Computed values

* Sc2SiTe5 [P-1]: r2SCAN+rVV10 calculated bandgap 0.36 eV
* Bi2Tc2O7 [Ima2]: HSE06 hybrid DFT calculated bandgap 2.26 eV
* Ta2Fe3Ga [R-3m]: r2SCAN meta-GGA calculated bandgap 0.00 eV
* FeNbTe2 [P3m1]: r2SCAN+rVV10 calculated bandgap 0.00 eV